Simulation summary

TiHf2NbO8 (No. 47) | PBE (remark: doubtful: it includes the strain energy of another functional's geometry) | energy of formation -3.1 eV per atom
BaCaTi2O6 (Fm-3m) | PBEsol | energy of formation -3.2 eV per atom